Calculated properties

With HSE06 on r2SCAN geometries, we obtain for an In atom (bonded to 5 O; 3.57 Å from the defect) at interstitial H (charge -1; as a hydroxyl; nearest metals Zn at 2.2 Å, Zn at 2.4 Å, Zn at 2.5 Å, In at 3.0 Å and In at 3.1 Å) in amorphous mixed oxide of indium, gallium and zinc in the atomic proportions 3:2:1 (remark: such values missed their lab check, which had only other elements; a learned potential made the glass; the structure isn't a minimum in HSE06; it may ionize in a larger cell; metals trap two of the electrons, and in HSE06 such forms are almost never as stable as charge +1) a ¹¹⁵In NQCC (C_Q) of -122 MHz.
With rev-vdW-DF2, we obtain for AlHI(ads) on NiAl(100) with Al termination (remark: this method missed its lab check; some starts fell apart, so it may be short-lived) a formation energy relative to Al(s) and HI(g) of -2.46 eV.
With r2SCAN ΔSCF on r2SCAN+rVV10 geometries, we obtain for an F atom (bonded to C, and to Mo of the surface) of intact adsorbed CH3F on Mo(110) (clean surface) (coverage 0.89 per nm²) (remark: not checked against measurements) a F 1s BE shift (after adding the work function of the surface without adsorbates, reference: F attached to C in CH3F vapor) of -1.32 eV, a F 1s BE shift, initial-state part (adsorbate-free surface WF added, reference: F bonded to C in gas-phase CH3F) of 2.04 eV and a F 1s BE shift due to final-state effects, referenced to F bound to C in CH3F vapor (WF of the adsorbate-free surface added to the BE) of -3.36 eV.
With RPBE on r2SCAN geometries, we obtain for Y on the Mo site in tetragonal MoSi2 (I4/mmm) (remark: not checked against measurements; may not be converged with the cell's size) a defect formation energy of dissolved Y, chemical potentials fixed by bulk Y and bulk Mo of 3.37 eV.
Calculations on interstitial H in amorphous SnO2 (18 sampled sites that can trap electrons, Fermi level at the conduction band minimum) with HISS (remark: a learned potential made the glass; not checked against measurements) yield a percentage of sites with q = +1 as the lowest-energy charge state of 100 %.
With HSE06-D3//r2SCAN+rVV10, we obtain for MoO2Cl2 over fluorinated c-Y2O3(111) (bixbyite, 9.3 F per nm²) (coverage 0.52 per nm², intact) (remark: not checked against measurements; one of several forms of this termination) an adsorbate binding energy Eb (more negative = stronger binding) of -2.25 eV.
Calculations on H2* → 2 H* on CH2CHCH2-precovered Rh(211) (2.8 CH2CHCH2/nm²) (1.07 nm² cell) with r2SCAN+rVV10//rev-vdW-DF2 (remark: not checked against measurements; an adsorbed state may be short-lived; it may split as it lands; the slab's lower magnetic state isn't used) yield a reaction energy for separately adsorbed reactants and products of -0.65 eV.
Calculations on an O atom (bonded to 3 Hf at 2.02 to 2.08 Å; 2.7 Å from the defect's centre; 3.5 Å into the amorphous HfO2 from the interface) at an O vacancy (charge +2; 5.3 Å into the amorphous HfO2 from the interface) in a stack of HfO2/Si(001) stack with HSE (remark: one small model of the interface; includes a wider rearrangement of the stack; atoms move off their sites; the defect has rebonded away from its first site) yield a ground-state O partial charge from intrinsic atomic orbitals of -0.73 e.
Calculations on the gas-phase ligand-exchange reaction SiF2(CH3)2 + Al(CH3)3 → SiF(CH3)3 + Al(CH3)2F with transition-state theory with Eckart tunneling on PW6B95-D3(BJ)//ωB97X-D3(BJ) (remark: not checked against measurements) yield a log₁₀[k∞(100 °C)/(cm³ molec⁻¹ s⁻¹)] of -23.3, a log₁₀[k∞(200 °C)/(cm³ molec⁻¹ s⁻¹)] of -21.7, a log₁₀[k∞(300 °C)/(cm³ molec⁻¹ s⁻¹)] of -20.5 and a log₁₀[k∞(400 °C)/(cm³ molec⁻¹ s⁻¹)] of -19.7.
Calculations on the protonolysis reaction RhCl3 + HN(CH3)2 → Rh(N(CH3)2)Cl2 + HCl in the gas phase with transition-state theory with Eckart tunneling on CCSD(T)//ωB97X-D3(BJ) (remark: the same calculation in ωB97M-V missed its lab check on rates; a ground state's spin is unsure; needs a change of spin, so may be far slower; overstated, as the saddle lies below the reactants; the pair may be trapped as a complex; its basis overbinds saddles with such heavy atoms, so the barrier is probably too low) yield a singlet-channel log₁₀[k∞(100 °C)/(cm³ molecule⁻¹ s⁻¹)] of -9.4, a singlet-channel log₁₀[k∞(200 °C)/(cm³ molecule⁻¹ s⁻¹)] of -9.4, a singlet-channel log₁₀[k∞(300 °C)/(cm³ molecule⁻¹ s⁻¹)] of -9.5 and a singlet-channel log₁₀[k∞(400 °C)/(cm³ molecule⁻¹ s⁻¹)] of -9.8.
With PBEsol ΔSCF on r2SCAN+rVV10 geometries, we obtain for a surface Hf atom (bonded to 6 O, and to Cl of the adsorbate; 1.8 Å below the adsorbate-free surface's top heavy atom; one of 2 alike) beside intact adsorbed InCl3 on hydroxylated monoclinic HfO2(-111), with 2.3 terminal OH and 2.3 bridging OH per nm² (coverage 0.76 per nm²) (remark: its lab check passed, but had no case like this; less sure for a transition metal in a compound) a XPS chemical shift of Hf 4f7/2 from the substrate component of 0.08 eV.
With rev-vdW-DF2//r2SCAN+rVV10, we obtain for the reaction OH(surface) + HCl(g) → Cl(surface) + H2O(g) on GaN(10-10) with one OH on each top Ga and one H on each top N, after 4.1 OH per nm² are replaced by Cl (0.99 nm² cell) (remark: not checked against measurements) a ΔEr averaged over coverage from 0 to this value of -0.47 eV and an average reaction energy from 2.0 per nm² to this coverage of -0.42 eV.
Calculations on Er on Hf's site in HfSiO4 (I41/amd) (with the pure elements as reservoirs) with r2SCAN with HSE06 band edges (remark: the guest's 4f shell is frozen; not checked against measurements) yield a formation energy with the Fermi level at midgap of 0.36 eV and a most stable charge state with the Fermi level at midgap of -1 e.
With r2SCAN+rVV10, we obtain for silicon dangling bond backed by one germanium, one oxygen and one silicon atom near the interface of HfO2/SiO2 on Si0.5Ge0.5(001) strained to the silicon lattice (0.4 Å into the Si0.5Ge0.5 from interface 4, the lower (001) face of Si0.5Ge0.5 against SiO2, total charge 0, reaction: among the atoms of Si• + HF, a step that breaks Hf-F and forms Si-F) (remark: one path at one site in one model; a more direct path may be much lower; the reactants have a lower arrangement; not checked against measurements) an activation barrier in the forward direction of 1.64 eV.
Calculations on a Zn atom (neighbours O at 1.93, 2.02 and 2.05 Å; H at 1.59 Å; nearest metal In at 2.82 Å; 1.59 Å from the defect) at an O vacancy holding two H (charge 0; as two H on metals; the missing O was bonded to 1 Ga and 3 Zn; nearest metals Zn at 1.9 Å, Zn at 2.0 Å, Zn at 2.5 Å, Ga at 3.2 Å and Zn at 3.3 Å) in amorphous In-Ga-Zn oxide (In:Ga:Zn = 2:1:3) with HSE06 ΔSCF on r2SCAN geometries (remark: not checked against measurements; a learned potential made the glass) yield a Zn 2p BE shift vs. mean Zn BE of the defect-free film of -0.05 eV.
With transition-state theory on r2SCAN+rVV10, we obtain for the reaction H2(g) → H* + H* (dissociative adsorption) at the two atoms of one dimer (bare As and bare As) on clean InAs(001)-β2(2×4) (the dimer is a top one, 2.96 nm² cell) (remark: this method missed its lab check on barriers) a log10 of the number of barrier crossings per second per free site from the gas at 1 Torr, 400 °C of -11.5, a log10 of the number of barrier crossings per second per free site from the gas at 1 Torr, 550 °C of -8.5 and a log10 of the number of barrier crossings per second per free site from the gas at 1 Torr, 700 °C of -6.4.
Calculations on the band of the Si-O stretch of OH bonded to Si (mixed with the motion of the slab's own bonds; the higher in wavenumber of 2 such; 2 modes per cell) at the reacting site before the step O-HfCl3* + MeNH2 → O-HfCl2(NHMe)* + HCl (earlier: HfCl4 binds at O-H and loses Cl as HCl) on hydroxylated (101) face of α-cristobalite SiO2 with 4.9 OH nm⁻² present as single silanols (1.6 nm² cell) with r2SCAN+rVV10 (remark: such values missed their lab check in r2SCAN+rVV10) yield a harmonic vibrational frequency (intensity-weighted average) of 983 cm-1 and a harmonic wavenumber ν̃ of the deuterated analogue (D instead of H) of 959 cm-1.
Calculations on an O atom (bonded to 2 In and 1 Ga; 3.24 Å from the defect) at interstitial H (charge -1; as H on metal; nearest metals In at 1.8 Å, In at 2.0 Å, Zn at 2.4 Å, Zn at 2.7 Å and In at 3.2 Å) in amorphous mixed oxide of indium, gallium and zinc in the atomic proportions 2:1:2 with LAK on r2SCAN geometries (remark: such values missed their lab check; a learned potential made the glass; usually not the lowest form at this charge) yield a ¹⁷O quadrupole coupling C_Q (eQV_zz/h) of 4.94 MHz.
Calculations on the Ru impurity on the (110) surface of cubic W (Im-3m) (unreconstructed, with the step along [1-11], on the vicinal (5 4 -1) surface with terraces 11.6 Å wide, one Ru per 8.2 Å of step, with Ru in place of a top-layer W atom at the step's foot) with GGA-PBEsol (remark: converged only to about 0.04 eV) yield a work-function shift Δφ with respect to the clean surface of 0.00 eV.
Calculations on Co substituting for Ni at the coincidence interface of NiAl(110) with Ta-terminated WC-type TaN(0001) (one solute atom per 1.51 nm², matched at 13:20 surface cells, rotated by 16.1°, TaN strained by 1.5% and -0.6%) with r²SCAN (remark: not checked against measurements; an idealized interface, with no sites tried inside the TaN) yield a min E_seg vs. substitutional solute in bulk NiAl (E_seg < 0: segregation favored) of -0.14 eV.
With r²SCAN, we obtain for O on S's site next to Se on S's site in 2H-MoS2 (P63/mmc) (2H polytype, at the measured lattice, charge 0, C1 symmetry, atom: the defect's O, with 3 Mo as neighbours) an on-site force constant along the stiffest axis (all other atoms fixed) of 16.1 eV/Å², a middle eigenvalue of the on-site force-constant matrix with all other atoms held fixed of 13.2 eV/Å² and a minimum principal value of the onsite force-constant tensor Φii (all other atoms clamped) of 12.6 eV/Å².
With r2SCAN+rVV10, we obtain for a shorted capacitor of tetragonal (P4mm) BaTiO3 (001) on SrO-ended SrRuO3(001) and under Pd(001) (17 cation planes thick, ending in TiO2, cubic perovskite SrRuO3 and fcc Pd strained to fit the film, abrupt single-domain model, polarized away from the top interface, reached by spontaneous reversal from the opposite polarity, planes counted from the interface that the polarization points away from) (remark: not checked against measurements) a N(EF) in cation plane 7 of 2.6e-05 per eV per cation, a N(EF) in cation plane 8 of 3.2e-07 per eV per cation, a N(EF) in cation plane 9 of 4.3e-06 per eV per cation, a N(EF) in cation plane 10 of 1.5e-07 per eV per cation, a N(EF) in cation plane 11 of 2.5e-05 per eV per cation and a N(EF) in cation plane 12 of 1.7e-06 per eV per cation.
Calculations on layered hexagonal (held flat) AlN with Dy on 25% of the cation sites (stress-free, one quasi-random Al36Dy12N48 cell) with GGA-PBEsol (remark: not checked against measurements) yield an a lattice parameter of 3.463 Å and a c-axis length of 4.466 Å.
With HSE06-D3(BJ)//r2SCAN+rVV10, we obtain for the etch step (*Ge)2(*GeH)Ge(OH) + H2O(g) + H2O(g) → (*Ge)(*GeH)Ge(OH)2 + *GeH + H2O(g) (H2O breaking the Ge-Ge back bond, with a second H2O as the proton's relay) on OH/H-terminated Ge(100)-(2×1) (one of each per dimer, all OH on one side of the row) (at the Ge that starts bonded to O at 1.80, Ge at 2.44, Ge at 2.45 and Ge at 2.52 Å, whose 2.45 Å bond breaks, 1.28 nm² cell) (remark: r2SCAN+rVV10 missed its lab check on barriers) a forward barrier from the adsorbed state of 2.17 eV, a TS energy relative to isolated reactants of 0.83 eV and a reverse barrier from the adsorbed products of 0.94 eV.
With HSE06 on r2SCAN geometries, we obtain for an O atom (bonded to 2 In and 2 Zn; to 2 In and 1 Zn without the defect; 3.82 Å from the defect) at an O vacancy with one H 2.5 Å away (charge -1; as H on metal; the missing O was bonded to 2 In and 2 Zn; the metals nearest to the vacant site are In at 1.6 Å, In at 1.9 Å, In at 2.5 Å, Zn at 2.5 Å and Zn at 2.8 Å) in amorphous mixed oxide of indium, gallium and zinc in the atomic proportions 5:1:6 (remark: such values missed their lab check; a learned potential made the glass; it may ionize in a larger cell; metals trap two of the electrons, and in HSE06 such forms are almost never as stable as charge +1; includes a lasting rearrangement of the glass) a ¹⁷O quadrupole coupling C_Q (eQV_zz/h) of 2.29 MHz.
With PBEsol (partly with r2SCAN force constants) + T-matrix and Boltzmann transport, we obtain for Cl on the C site in 4H-SiC (4H polytype, hexagonal (h) C site, charge -1, no free-carrier scattering, 1e20 defects/cm³, averaged over directions) (remark: the same calculation in r2SCAN missed its lab check on dopants that give free carriers; from a small supercell, whose images affect the defect strongly) a lattice thermal conductivity κL at 300 K in the mass-only approximation for defect scattering of 318 W m⁻¹ K⁻¹.
With RPBE, we obtain for an ordered substitutional alloy with Cl occupying 1/8 of the N sites in TiN (Fm-3m) (neutral Ti8N7Cl cell of symmetry Fm-3m, in tension along [100], other stresses relaxed) a tensile Cauchy stress σ at a strain of 15% of 21.4 GPa, a tensile Cauchy stress σ at a strain of 17.5% of 21.2 GPa and a tensile Cauchy stress σ at a strain of 20% of 20.7 GPa.
With DD-PBE0 on HSE06 geometries, we obtain for Ge on the La site in hexagonal La2O3 (charge 0, spin 1/2, about C3v symmetry, nucleus: Ge with 4 O at 1.89 to 1.93 Å, part of the defect and with the most spin) (remark: this charge is never the stable one) a ⁷³Ge quadrupolar coupling constant of 22.3 MHz and a Voronoi spin population of the atom of 0.431 electrons.
With rev-vdW-DF2, we obtain for the reaction Al(CH3)3Cl* → Al(CH3)3* + Cl* on Ru(0001) (remark: this method missed its lab check; a bond is so stretched that an adsorbate may be little more than its pieces; only an estimate, as no saddle converged; the top lies below the separated reactants or products) an ETS − EIS, with the adsorbed reactant as initial state of 0.24 eV.
Calculations on Ru on the Si site in orthorhombic IrSi (Pnma) (rich limits set by the pure elements or spontaneous vacancies, ignoring other compounds) with PBEsol on r2SCAN geometries (remark: not checked against measurements) yield a defect formation energy of dissolved Ru, Ir-rich chemical potentials, bulk Ru reference of 2.33 eV and a defect formation energy of dissolved Ru, Si-rich chemical potentials, bulk Ru reference of 3.79 eV.
Calculations on He trapped at a vacancy of N in WN (Pm-3m) (He next to 5 N, including the vacancy's formation, He taken from He gas, removed N referred to the pure element) with r2SCAN+rVV10 on rescaled r2SCAN geometries (remark: not checked against measurements; a site further from the vacancy may bind it more) yield a dissolution energy neglecting zero-point vibrations of 4.67 eV and a solution energy with zero-point vibrational energy (ZPVE) evaluated at the r2SCAN level of 4.79 eV.
Calculations on an O atom (bonded to 2 In and 1 Ga; 3.64 Å from the defect) at interstitial H (charge -1; as a hydroxyl; nearest metals Ga at 2.4 Å, Ga at 2.4 Å, Zn at 2.6 Å, Ga at 3.2 Å and Ga at 3.3 Å) in amorphous InGaZnO4 quenched at 3 K/ps with r²SCAN (remark: such values missed their lab check; a learned potential made the glass; it may ionize in a larger cell; metals trap two of the electrons, and in HSE06 such forms are almost never as stable as charge +1) yield a ¹⁷O quadrupole coupling C_Q (eQV_zz/h) of 3.80 MHz and an asymmetry parameter η of the electric field gradient tensor of 0.56.